{"formula": "SiO2 on strain-free, (001)-oriented Si0.75Ge0.25", "case": "Si atom (bonded to 4 O at 1.59 to 1.61 Å; 6.1 Å into the amorphous SiO2 from the interface) in a stack", "xc": "HSE06 ΔSCF", "remark": "atoms' shifts narrowly missed their lab check; one small model of the interface; the alloy is an ordered stand-in; the frozen core made Si's shifts 12% too large in test molecules; includes this model's interface dipole", "E_B − ⟨E_B⟩ for Si 2p (average taken inside the Si0.75Ge0.25) [eV]": 4.12}
{"formula": "amorphous In-Ga-Zn-O (In:Ga:Zn = 1:1:2)", "case": "O atom (bonded to 1 In and 2 Ga; 2.60 Å from the defect) at interstitial H (charge +1; as a hydroxyl; nearest metals Ga at 2.4 Å, Zn at 2.5 Å, Ga at 3.2 Å, In at 3.3 Å and In at 3.6 Å)", "xc": "DFT (r2SCAN)", "remark": "not checked against measurements; a learned potential made the glass; without the cell's charged background, about 0.2 eV higher per unit of positive charge; with the core hole its sign may differ", "initial-state O 1s core-level binding energy shift relative to the O average in the defect-free film [eV]": 0.92, "O 1s binding energy shift in the initial-state approximation, relative to the same atom without the defect [eV]": 0.14}
{"formula": "the reaction N2H4* → 2 NH2* on Mo(110) precovered with 10.7 F per nm²", "case": "1.12 nm² cell", "xc": "harmonic transition-state theory on rev-vdW-DF2", "remark": "this method missed its lab check on clean surfaces' barriers; the layer has a lower arrangement that the search missed", "log10 k_fwd (s⁻¹) at 200 °C": 7.1, "log10 k_fwd (s⁻¹) at 300 °C": 8.2, "log10 k_fwd (s⁻¹) at 400 °C": 9.0, "log10 of the site-normalized backward rate constant in s⁻¹ at unit coverages, 300 °C": -10.7}
{"formula": "ZrO2:Sr (Pca2₁, 9.38% cation-site substitution, 4.69% of O sites vacant for charge balance)", "case": "stress-free, one quasi-random Zr29Sr3O61 cell, uniform polarization reversal through the tetragonal structure", "xc": "r2SCAN+rVV10", "remark": "not checked against measurements; the tetragonal structure is distorted; the reversed state isn't stable", "barrier height to the tetragonal (t) phase [meV per formula unit]": 16.2}
{"formula": "wurtzite GaN with Be on 8.33% of the cation sites and Zr on 8.33% of the cation sites", "case": "stress-free, one quasi-random Ga40Be4Zr4N48 cell", "xc": "DFT (r2SCAN)", "remark": "the same calculation in r2SCAN+rVV10 missed its lab check", "ε_∞,⊥": 5.63, "electronic contribution-only relative permittivity ε_∞,33, 3 ∥ c": 5.83}
{"formula": "second transition state in the aqueous cleavage of the In-O bond of In(OH)2(H2O)-OGa(OH)2(H2O) (a cluster model of an oxide of In, Ga, Zn or Sn, such as IGZO or ITO) by HF with H3O⁺", "case": "3 further explicit waters, etchant at 1 mol/L, its parts already together, a path on which the metal first binds the new group; at this point: In-O breaks", "xc": "B3LYP-D4/C-PCM", "In-O bond distance (bond to the leaving group) [angstrom]": 3.001, "imaginary-mode frequency ν_i (magnitude) [cm-1]": 108}
{"formula": "amorphous In-Ga-Zn oxide (In:Ga:Zn = 2:1:2)", "case": "O atom (bonded to 1 In and 3 Zn; 3.42 Å from the defect) at interstitial H (charge -1; as H on metal; nearest metals In at 1.9 Å, In at 2.0 Å, Zn at 3.1 Å, Zn at 3.3 Å and Zn at 3.5 Å)", "xc": "DFT (r2SCAN)", "remark": "such values missed their lab check; a learned potential made the glass; usually not the lowest form at this charge; includes a lasting rearrangement of the glass", "¹⁷O quadrupole coupling C_Q (eQV_zz/h) [MHz]": -2.62, "quadrupolar asymmetry parameter η_Q": 0.86}
{"formula": "adsorbed CH2CHCH2 on Co/Si-terminated CoSi(100)", "xc": "rev-vdW-DF2", "net adsorbate charge (Bader partitioning of the electron density) [e]": -0.68, "ΔΦ upon adsorption (1 adsorbate per 1.17 nm²) [eV]": -0.30, "top harmonic vibrational frequency of the adsorbed species [cm-1]": 3109}
{"formula": "(Y, Cl) co-doped rutile TiO2 with 1 Y replacing Ti and 1 Cl replacing O in 8 formula units", "case": "lowest arrangement found, stress-free, space group Cm, the ideal rutile cell's axes a ≤ b, single domain at 0 K and fixed strain", "xc": "DFT (LDA)", "remark": "the same calculation in r2SCAN+rVV10 missed its lab check; the cell is polar, so this may be a frozen ferroelectric's response; undoped rutile TiO2 comes out much too soft", "orientationally averaged static dielectric constant": 58.6, "ε_a(0)": 70.0, "static dielectric constant along b": 63.4, "static relative permittivity along the c axis": 42.4}
{"formula": "half-Heusler MgNiSb", "sg": "F-43m", "case": "r2SCAN structure", "xc": "HSE06 + Boltzmann transport with a constant mean free path", "remark": "the same calculation in r2SCAN missed its lab check", "ordinary R_H (295 K, B → 0) [×10⁻¹⁰ m³/C]": 2.12}
{"formula": "clean (111) surface of copper", "case": "reaction Hf(NO3)4 → HfN4O12* (with its ring open), 0.88 nm² cell, gas at 10 Pa", "xc": "transition-state theory on optB88-vdW//r2SCAN+rVV10", "remark": "r2SCAN+rVV10 missed its lab check on sticking probabilities; an upper limit; no saddle was found", "log10 of the probability of reaction per gas-surface collision at 250 °C": 0.0}
{"formula": "isolated system of one neutral silver atom and one neutral tellurium atom", "case": "lowest electronic state found, relative to the separate atoms", "xc": "scalar-relativistic MP2", "remark": "not checked against measurements", "interatomic potential energy U(r) at r = 0.9 Å [eV]": 434.5, "interatomic potential energy U(r) at r = 1 Å [eV]": 278.3, "interatomic potential energy U(r) at r = 1.1 Å [eV]": 177.1, "interatomic potential energy U(r) at r = 1.2 Å [eV]": 112.4, "interatomic potential energy U(r) at r = 1.3 Å [eV]": 71.48, "interatomic potential energy U(r) at r = 1.4 Å [eV]": 45.10}
{"formula": "the gas-phase dissociative ionization e⁻ + SiMe2(SiMe3) → SiMe2⁺ + SiMe3 + 2 e⁻", "xc": "PBE0-D3(BJ)//ωB97X-D3(BJ)", "remark": "not checked against measurements", "thermochemical threshold at 0 K [eV]": 10.09}
{"formula": "Ga-Zn-O in the amorphous phase (Ga:Zn at. ratio 1:1)", "case": "Zn atom (neighbours O at 1.93, 2.01, 2.05 and 2.06 Å; H at 1.73 Å; nearest metal Zn at 2.97 Å; 1.73 Å from the defect) at interstitial H (charge 0; as H on metal; nearest metals Zn at 1.7 Å, Zn at 2.0 Å, Ga at 3.0 Å, Ga at 3.1 Å and Ga at 3.1 Å)", "xc": "HSE06 on r2SCAN geometries", "remark": "a learned potential made the glass; this form is never the stable one in HSE06", "l = 0 component of the spin population in the atom's PAW augmentation sphere [electrons]": -0.001, "spin-up minus spin-down p occupancy of the atom's PAW sphere [electrons]": 0.009, "d-orbital spin population in the atom's PAW sphere [electrons]": 0.084}
{"formula": "amorphous In-Ga-Zn-O (In:Ga:Zn = 10:1:1)", "case": "O atom (neighbours In at 2.11 Å (which has 5 O), In at 2.19 Å (6 O), In at 2.24 Å (5 O), In at 2.33 Å (6 O)), defect-free, quenched sample 1, 1 eV broadening, energy scale calibrated to ZnO's measured peak", "xc": "r2SCAN with a full core hole", "remark": "not checked against measurements; a learned potential made the glass", "X-ray absorption cross-section σ at O K-edge peak 1 of 2 [Mb]": 0.99, "oxygen K-edge photoabsorption cross section at peak 2 of 2 [Mb]": 0.83}
{"formula": "cleavage of the Si–O bond in Si(CH3)3-OSi(CH3)3 by aqueous OH⁻", "case": "3 further explicit waters, etchant at 1 mol/L, associative path", "xc": "PBE0-D3(BJ)/SMD//B3LYP-D4", "remark": "this method missed its lab check", "relative Gibbs energy of the pre-reactive complex (25 °C, separated reactants as zero) [kJ mol⁻¹]": 33.2, "relative Gibbs energy of TS1 (Si-O formation, 25 °C, separated reactants taken as zero) [kJ mol⁻¹]": 90.0, "ΔG(INT) vs. separated reactants (adduct, 25 °C) [kJ mol⁻¹]": 86.5, "ΔG‡(TS2) with respect to the separated reactants for Si–O bond scission at 25 °C [kJ mol⁻¹]": 95.9, "G(product complex) − G(separated reactants) at 25 °C [kJ mol⁻¹]": 19.7}
{"formula": "the gas-phase dissociative electron attachment e⁻ + AlH(NH2) → Al(NH2) + H⁻", "xc": "PBE0-D3(BJ)//ωB97X-D3(BJ)", "remark": "not checked against measurements", "thermochemical threshold at 0 K [eV]": 1.21}
{"formula": "diamond cubic Si", "sg": "Fd-3m", "case": "interstitial C next to interstitial O, charge +1, Cs symmetry, local vibrational mode: the 4th highest of 4", "xc": "DFT (r2SCAN)", "harmonic ¹⁶O → ¹⁸O isotope shift for the defect O atom [cm-1]": -5.4, "Δω_harm (²⁸Si→³⁰Si, one Si at 1.77 Å from defect O) [cm-1]": -8.3}
{"formula": "gaseous ZrCpBr3⁻", "case": "doublet, anion of: tribromo(cyclopentadienyl)zirconium", "xc": "ωB97X-D3(BJ)", "ZPE [eV]": 2.351}
{"formula": "amorphous In-Ga-Zn-O (In:Ga:Zn = 1:3:6)", "case": "O atom (bonded to 1 Ga and 3 Zn; 2.99 Å from the defect) at an O vacancy holding two H (charge 0; as two H on metals; the missing O was bonded to 1 Ga and 3 Zn; nearest metals Ga at 1.9 Å, Zn at 2.0 Å, Zn at 2.0 Å, Zn at 2.3 Å and Ga at 3.4 Å)", "xc": "HSE06 on r2SCAN geometries", "remark": "such values missed their lab check; a learned potential made the glass", "¹⁷O quadrupole coupling C_Q (eQV_zz/h) [MHz]": -2.89}
{"formula": "aqueous cleavage of the B-O bond of [B(OH)F2-OSiH3]⁻ (a cluster model of borosilicate glass) by HF with H3O⁺", "case": "3 further explicit waters, etchant at 1 mol/L, its parts already together, dissociative path", "xc": "PBE0-D3(BJ)/SMD//B3LYP-D4", "remark": "this method missed its lab check; the change with temperature is unreliable", "log₁₀(k_TST/s⁻¹) per bond (80 °C, [preassociated etchant] = 1 M)": 5.5}
{"formula": "gas-phase reaction HfCl4 + SiH(OSiH3)3 → Hf(Si(OSiH3)3)Cl3 + HCl", "case": "second reactant: a molecular model of a hydride; surface modeled: silica", "xc": "ωB97M-V//ωB97X-D3(BJ)", "remark": "not checked against measurements; the new group bends back onto the metal, which a surface may not allow", "ΔH_r(T = 298 K) [kJ mol⁻¹]": 219.2, "ΔG_r at 1 bar and 100 °C [kJ mol⁻¹]": 224.4, "ΔG_r at 1 bar and 200 °C [kJ mol⁻¹]": 226.6, "ΔG_r at 1 bar and 300 °C [kJ mol⁻¹]": 228.7, "ΔG_r at 1 bar and 400 °C [kJ mol⁻¹]": 230.8}
{"formula": "m-HfO2(001) on a-SiO2", "case": "O atom (bonded to 4 Hf at 2.12 to 2.63 Å; 2.6 Å from the defect's centre; 2.6 Å into the monoclinic HfO2 from the interface) at an O vacancy (charge -1; spin moment 1 μB; 1.5 Å into the monoclinic HfO2 from the interface) in a stack", "xc": "PBEsol ΔSCF on HSE06 geometries", "remark": "atoms' shifts narrowly missed their lab check; one small model of the interface; the mean of any spin-split line", "defect-induced shift in the O 1s binding energy of the same atom [eV]": -0.30}
{"formula": "Ru(0001) slab with an ordered (2×2) overlayer of O adatoms in threefold hcp positions (¼ monolayer)", "case": "Cl atom (bonded to 3 Ru of the surface) of the adsorbed product of the step HfCl4 → HfCl3* + Cl*, coverage 0.99 per nm²", "xc": "PBEsol ΔSCF on r2SCAN+rVV10 geometries", "remark": "not checked against measurements; the product may have lower forms", "Cl 2p3/2 binding energy shift relative to Cl bonded to Hf in gas-phase HfCl4 (work function of the adsorbate-free surface added) [eV]": -2.20}
{"formula": "amorphous InGaZnO4 of low density (4.75 g/cm³)", "case": "Ga atom (bonded to 4 O at 1.81 to 1.97 Å), defect-free, quenched sample 7", "xc": "HSE06 on r2SCAN geometries", "remark": "such values missed their lab check; a learned potential made the glass", "⁷¹Ga NMR quadrupolar coupling parameter C_Q [MHz]": 49.8}
{"formula": "zincblende InP", "sg": "F-43m, no. 216", "case": "phosphorus monovacancy, charge 0, spin 1/2, about D2d symmetry", "xc": "PBEsol on HSE06 geometries", "remark": "this charge is never the stable one; a mean over unlike nuclei or directions", "total spin-up minus spin-down population of the In atoms [electrons]": 0.56, "total spin-up minus spin-down population of the P atoms [electrons]": 0.44}
{"formula": "ClF3 on pristine cubic (bixbyite) In2O3(111)", "case": "coverage 0.56 per nm², intact", "xc": "RPBE-D3//r2SCAN+rVV10", "remark": "not checked against measurements; partly dissociated, with a bond stretched by over 18%; at best metastable, as a reacted form is lower in r2SCAN+rVV10", "adsorption energy, defined as E(adsorbate/surface) − E(surface) − E(free adsorbate) [eV]": -1.27}
{"formula": "thermal ALD of Rh on Rh(111) using (EtCp)Rh(CO)2 followed by HCHO", "case": "doses: 10 Pa for 2 s then 100 Pa for 10 s, with 5 s purges", "xc": "a mean-field microkinetic model on rev-vdW-DF2 (worse than guessing on published processes)", "remark": "this model missed its lab check; the model has no sink for the precursor's carbon, so any that stays limits growth; by-products leave only because the model's crowding weakens their binding; self-limited growth, with solid C favoured; not yet steady", "net per-cycle Rh growth at 100 °C [atoms/nm²]": 0.29}
{"formula": "diamond-cubic Ge", "sg": "Fd-3m, no. 227", "case": "substitutional hafnium dopant", "xc": "DFT (r2SCAN)", "Hf–Ge nearest-neighbour bond length for charge 0 [angstrom]": 2.64, "Hf displacement from the ideal lattice site, charge state 0 [angstrom]": 2.09, "Hf–Ge nearest-neighbour bond length for charge -1 [angstrom]": 2.63, "Hf displacement from the ideal lattice site, charge state -1 [angstrom]": 2.17}
{"formula": "gas-phase dissociative ionization e⁻ + TiCl2(OtBu) → TiCl(OtBu)⁺ + Cl + 2 e⁻", "xc": "PBE0-D3(BJ)//ωB97X-D3(BJ)", "remark": "not checked against measurements", "thermochemical threshold at 0 K [eV]": 11.63}
{"formula": "amorphous Si3N4 surface with 4.3 NH2 nm⁻² and 4.3 NH nm⁻²", "case": "HfCl4 adsorbed on a full inhibitor layer of CF3COOH (bound by CF3COOH + NH2* → C2O2F3* + NH3; 3.4 per nm²), less one molecule per cell,, 1.16 nm² cell", "xc": "rev-vdW-DF2//r2SCAN+rVV10", "remark": "not checked against measurements; one patch of a glass that a learned potential made; the slab has a lower form", "molecular E_ads, negative for exothermic adsorption [eV]": -0.78}
{"formula": "acetic acid adsorbed on amorphous SiO2 with 2.1 OSiMe3 and 2.1 OH per nm²", "case": "coverage 0.69 per nm², intact", "xc": "rev-vdW-DF2//r2SCAN+rVV10", "remark": "not checked against measurements; one small patch, and a learned potential made the glass; the surface is metastable, as it has a lower form; at best metastable, as a reacted form is lower in r2SCAN+rVV10", "adsorption energy, defined as E(adsorbate/surface) − E(surface) − E(free adsorbate) [eV]": -0.68}